Simulation summary

With r²SCAN, we obtain for Pd₁₃Ni₂(010) (P1̄, no. 2) (film thickness 12.6 Å) a DOS near EF (about ±0.2 eV) of 1.036 states/eV per atom, a spin polarization P close to the Fermi level of -60.64 % and a highest spin magnetic moment among all atomic sites of 1.268 Bohr magnetons. Calculations on the (110) surface of CrGeO4 (I41md) (6.6 Å film) with r²SCAN yield a DOS near EF (about ±0.2 eV) of 0.312 states/eV per atom, a spin polarization P close to the Fermi level of 100 % and a highest spin magnetic moment among all atomic sites of 2.308 Bohr magnetons. With r²SCAN, we obtain for the (100) surface of Nb3Ru4Cu (I4/mmm) (11.0 Å film) a DOS near EF (about ±0.2 eV) of 0.576 states/eV per atom. Calculations on Pd₃In(0001) (P6₃/mmc, no. 194) (film thickness 6.8 Å) with r²SCAN+rVV10 (remark: doubtful) yield a DOS near EF (about ±0.2 eV) of 0.723 states/eV per atom. Calculations on the (010) surface of YIrGe (Pnma) (6.4 Å film) with PBEsol yield a DOS near EF (about ±0.2 eV) of 0.606 states/eV per atom. With LDA, we obtain for the (100) surface of TaW4 (I4/m) (10.7 Å film) a DOS near EF (about ±0.2 eV) of 0.765 states/eV per atom. With MS-B86bl, we obtain for Ti₄In₂C(001) (I4₁/amd, no. 141) (film thickness 6.4 Å) a DOS near EF (about ±0.2 eV) of 0.914 states/eV per atom. Calculations on Zr₂NiAsP (P6₃/mmc, no. 194) with HSE12 yield a DOS near EF (about ±0.2 eV) of 0.127 states/eV per atom. Calculations on TaMnCo₂(110) (Fm3̄m, no. 225) (film thickness 8.3 Å) with r²SCAN+rVV10 yield a DOS near EF (about ±0.2 eV) of 0.643 states/eV per atom, a spin polarization P close to the Fermi level of -13.46 % and a highest spin magnetic moment among all atomic sites of 3.875 Bohr magnetons. Calculations on HfZr₂MoC₄(010) (C2/m, no. 12) (film thickness 8.1 Å) with HSE06 yield a DOS near EF (about ±0.2 eV) of 0.253 states/eV per atom. Calculations on L12 Co₃Pd(111) (film thickness 4.1 Å) with PBEsol+SOC yield a DOS near EF (about ±0.2 eV) of 1.229 states/eV per atom, a highest spin magnetic moment among all atomic sites of 1.848 Bohr magnetons and a highest atom-resolved orbital moment mL in absolute value of 0.091 Bohr magnetons. Calculations on ordered ScSe₀.₅S₀.₅ (R3m, no. 160) with LDA yield a DOS near EF (about ±0.2 eV) of 0.236 states/eV per atom and a Fermi velocity averaged over the Fermi surface of 2.618 10⁵ m/s. With r²SCAN+D3(BJ), we obtain for HfNbSnS₆ (P312, no. 149) a DOS near EF (about ±0.2 eV) of 0.241 states/eV per atom. Calculations on MnCr₂TeO₈(010) (Cmmm, no. 65) (film thickness 9.6 Å) with PBEsol (remark: not the ground state) yield a DOS near EF (about ±0.2 eV) of 0.356 states/eV per atom, a spin polarization P close to the Fermi level of 65.63 % and a highest spin magnetic moment among all atomic sites of 2.413 Bohr magnetons. With vdW-DF2, we obtain for YHfIr₂(110) (P4/mmm, no. 123) (film thickness 9.1 Å) a DOS near EF (about ±0.2 eV) of 0.622 states/eV per atom. Calculations on Pt₃Ga(101) (I4/mcm, no. 140) (film thickness 4.5 Å) with HSE06 (remark: doubtful) yield a DOS near EF (about ±0.2 eV) of 0.637 states/eV per atom. With HISS, we obtain for Mo₄Cr (I4/m, no. 87) a DOS near EF (about ±0.2 eV) of 0.417 states/eV per atom. With r²SCAN, we obtain for YIr₂GaSi (P4/nmm, no. 129) a DOS near EF (about ±0.2 eV) of 0.542 states/eV per atom. Calculations on a (100)-oriented film of WRh₂Cu (film thickness ca. 8 Å, Miller indices {110} in the underlying tetragonal lattice, Ni substitution at the outermost Cu positions) with HSE06 yield a DOS near EF (about ±0.2 eV) of 0.726 states/eV per atom. Calculations on BaLaAu₂Sn₂ (P3̄m1, no. 164) with HSE06 yield a DOS near EF (about ±0.2 eV) of 0.474 states/eV per atom. Calculations on the (001) surface of VCr2Pt8 (Immm) (5.8 Å film) with PBEsol yield a DOS near EF (about ±0.2 eV) of 0.866 states/eV per atom, a spin polarization P close to the Fermi level of 33.38 % and a highest spin magnetic moment among all atomic sites of 2.842 Bohr magnetons. Calculations on RuCoNi₂(112̄0) (P6̄m2, no. 187) (film thickness 3.8 Å) with HISS (remark: doubtful: the run may have ended in a false, metastable or unconverged electronic or spin state) yield a DOS near EF (about ±0.2 eV) of 0.226 states/eV per atom, a spin polarization P close to the Fermi level of -4.15 % and a highest spin magnetic moment among all atomic sites of 2.328 Bohr magnetons. Calculations on Ba₃Mg₂(101) (P4/mmm, no. 123) (film thickness 16.8 Å) with r²SCAN+rVV10 yield a DOS near EF (about ±0.2 eV) of 1.139 states/eV per atom. With HSE12s, we obtain for Nb₇Ru (I4/mmm, no. 139) a DOS near EF (about ±0.2 eV) of 0.738 states/eV per atom.